Simulation summary

Within r²SCAN+rVV10 with HSE06 band edges, the hexagonal CdSe(10-10)/Rb$_{2}$TeCl$_{6}$(100) heterojunction, coincidence cell 3 is found to have a VBO (film relative to the substrate) of 1.31 eV and a CBO (film relative to the substrate) of -0.305 eV.